Computed values

Calculations on AlBiSe (Pnma) with r2SCAN yield a calculated energy band gap of 0.90 eV.

Calculations on Sr3Ge2O7 (I4/mmm) (+3% uniaxial strain along [110]) with HSE06 yield a calculated energy band gap of 3.10 eV.

Calculations on tetragonal TlS (I4/mcm) with r2SCAN yield a ρ of 7.343 g/cm^3, an avg. NN distance rNN of 2.778 Å, an a-axis lattice constant of 7.874 Å, a lattice constant c of 6.898 Å and an avg. NN distance at the S site (2 neighbors) of 2.574 Å. Experimentally, it has a density of 7.61 g/cm³ (tetragonal) and a = 7.79, c = 6.79 Å (tetragonal).

Calculations on Ga2Al4N3As3 (Cm) (+1% uniaxial deformation along [010]) with r2SCAN yield a near-Fermi-level density of states (DOS, window half-width ≈ 0.4 eV) of 0.067 states/eV per atom, an energy difference ΔE with respect to the unstrained lattice of 0.597 meV atom⁻¹ and a uniaxial stress σ (positive in tension) of 1.278 GPa.

With LDA (VWN), we obtain for CdGeO3 (R-3c) a hole effective mass (harmonic mean over directions) of 1.836 m0.

Calculations on Co2Zn2AlSn (Amm2) with PBEsol yield a calculated energy band gap of 0.00 eV.

With r²SCAN+rVV10, we obtain for Mo3Se4Te2 (Cm) (external pressure of 4.5 GPa) a near-Fermi-level density of states (DOS, window half-width ≈ 0.2 eV) of 0.555 states/eV per atom.

Calculations on Li3GaN2 (Ia-3) ((110) plane strained biaxially by -1%) with PBEsol (remark: without LO-TO splitting) yield a highest phonon wavenumber at q = 0 (without LO–TO splitting) of 753 cm-1.